First-principles data

r²SCAN run on cubic Ti-Ni compound TiNi7 in Fm-3m, no. 225, neutral Ti antisite on the Ni site (Ti_Ni) (next to 12 Ni), 32-atom supercell, Ti-rich conditions finished: formation energy = -2.6 eV
TPSS run on monoclinic As3B5InP3 in Cm, no. 8, neutral As vacancy (V_As) (next to 4 B), 36-atom host supercell, chemical potentials taken from the elemental phases (remark: doubtful: it includes the strain energy of another functional's geometry) finished: formation energy = 3.7 eV
AM05 run on orthorhombic copper indium aluminum oxide (Cu2InAlO4) in Pmma, no. 51, neutral In vacancy (V_In), 32-atom host supercell, chemical potentials taken from the elemental phases (remark: doubtful: it includes the strain energy of another functional's geometry) finished: formation energy = 5.4 eV
PET-OMAD-S (machine-learned potential) run on orthorhombic Ta-Nb-Mo compound TaNb3Mo4 in Pmmm, no. 47, neutral Mo vacancy (V_Mo) (next to 4 Nb and 4 Ta), 32-atom host supercell, chemical potentials taken from the elemental phases finished: formation energy = 2.8 eV
GGA-PBEsol run on tetragonal vanadium cobalt germanide (VCo6Ge) in P4/mmm, no. 123, neutral Co antisite on the vanadium site (Co_V), 32-atom host supercell, chemical potentials taken from the elemental phases (remark: doubtful) finished: formation energy = 1.0 eV
r2SCAN-L run on tetragonal Pt-Ni-Al compound Pt3NiAl4 in P4/mmm, no. 123, neutral Ni vacancy (V_Ni), 32-atom host supercell, chemical potentials taken from the elemental phases (remark: doubtful: it includes the strain energy of another functional's geometry) finished: formation energy = 0.9 eV
GGA-PBEsol run on CaNi2Ga in P63/mmc, neutral Ni-on-Ga antisite, 32-atom cell, from the pure elements finished: formation energy = 1.2 eV
GGA-PBEsol run on ScSi2TaO8 in I-4, neutral O interstitial, 24-atom cell, from the pure elements finished: formation energy = 2.5 eV